{"compound": "Li3H3P2", "space_group": "Pm", "method": "r2SCAN", "remark": "without LO-TO splitting", "highest zone-center phonon frequency [cm-1]": 2346}
{"compound": "ZrNbAl4", "space_group": "F-43m", "method": "r2SCAN", "volume [Å³/atom]": 16.6}
{"compound": "Al3BN2P2", "space_group": "Cm", "system": "lattice fixed to that of Al3BN2As2", "method": "PBEsol", "remark": "without LO-TO splitting", "highest zone-center phonon frequency [cm-1]": 733}
{"compound": "IrAg7", "space_group": "Fm-3m", "method": "PBEsol", "calculated band gap [eV]": 0.00}
{"compound": "TiSi4C5", "space_group": "I-4", "system": "+3.6% biaxial strain in (001), no Poisson relaxation", "method": "GFN1-xTB (tight binding)", "energy relative to the unstrained cell [meV/atom]": 35.01, "mean in-plane stress, positive in tension [GPa]": 12.79}
{"compound": "Cu2GeS2Te", "space_group": "Imm2", "system": "at 12 GPa", "method": "HSE06", "calculated band gap [eV]": 1.14}
{"compound": "ordered Mg0.2Hg0.2Zn0.6Te", "space_group": "R3m", "method": "HSE06", "calculated band gap [eV]": 1.31}
{"compound": "ordered Ga0.4Sc0.4Al0.2N", "space_group": "R3m", "system": "at 6 gigapascals", "method": "PBEsol", "lowest optical phonon at the zone centre (negative if imaginary) [cm⁻¹]": 108.3, "mean electronic relative permittivity": 8.993, "long-wavelength refractive index (mean over directions)": 2.999}
{"compound": "PtAg3", "space_group": "Pm-3m", "system": "(111) biaxial strain, ε = +1%", "method": "EAM (force field)", "volume [Å³/atom]": 16.1}
{"compound": "ordered MgGeP0.5As1.5", "space_group": "C2", "method": "LMBJ", "hole mass (harmonic mean over directions) [m_e]": 0.292}
{"compound": "TaRuRh2", "space_group": "P4/mmm", "method": "PBEsol", "volume [Å³/atom]": 14.2}
{"compound": "ordered Ga0.75Al0.25P0.5As0.5", "space_group": "Amm2", "method": "r2SCAN", "calculated smallest direct gap [eV]": 1.698}
{"compound": "VRu", "space_group": "P4/mmm", "method": "revTPSS", "formation energy [eV/atom]": -0.22}
{"compound": "VS", "space_group": "P-6m2", "method": "HSE12", "density of states within about 0.2 eV of the Fermi level [states/eV per atom]": 0.409, "mean Fermi velocity [10⁵ m/s]": 7.371}
{"compound": "ordered GaP0.25As0.75", "space_group": "I-42m", "method": "r2SCAN", "elastic constant C33 [GPa]": 122.5, "elastic constant C44 [GPa]": 63.38, "Poisson's ratio (Hill average)": 0.231, "Vickers hardness (empirical estimate) [GPa]": 7.556, "longitudinal speed of sound in a polycrystal [km/s]": 5.335, "transverse speed of sound in a polycrystal [km/s]": 3.156}
{"compound": "TaPt", "space_group": "Cmcm", "method": "r2SCAN", "formation energy [eV/atom]": -0.60}
{"compound": "Sc3As2S", "space_group": "P-3m1", "system": "(0001) biaxial strain, ε = +1.2%", "method": "PET-OMAD-S (machine-learned potential)", "volume [Å³/atom]": 19.2}
{"compound": "ordered LiSn0.5Ge0.5SeS", "space_group": "Cm", "method": "BEEF-vdW", "mean electron effective mass [m_e]": 0.53}
{"compound": "Hf3SSe2Te3", "space_group": "P3m1", "system": "-1.5% biaxial strain in the (0001) plane", "method": "r²SCAN+D3(BJ)", "lowest optical phonon at the zone centre (negative if imaginary) [cm⁻¹]": 17.47}
{"compound": "Au3Ag2", "space_group": "C2/m", "system": "(001) biaxial strain, ε = +2.4%", "method": "r2SCAN", "volume [Å³/atom]": 17.6}
{"compound": "HfMoGe2", "space_group": "R-3m", "method": "HSE06", "volume [Å³/atom]": 18.0}
{"compound": "NaHg2AlS4", "space_group": "I-42m", "method": "OFR2", "calculated smallest direct gap [eV]": 1.189}
{"compound": "ordered Ta0.5Nb0.5CoGe", "space_group": "P-4m2", "method": "SevenNet-0 (machine-learned potential)", "energy of mixing from NbCoGe and TaCoGe in the F-43m structure [meV/atom]": -2.462}
{"compound": "Ti3Fe2Zn", "space_group": "P4/mmm", "method": "HSEsol", "lowest optical phonon at the zone centre (negative if imaginary) [cm⁻¹]": 119.2}